Computed values

Calculations on ordered ScAl₀.₅In₀.₅O₃ in R3 with DFT-r2SCAN (remark: doubtful: it includes the strain energy of another functional's geometry) yield an energy of mixing from ScInO3 and ScAlO3 in the R3c structure of 26.53 meV/atom.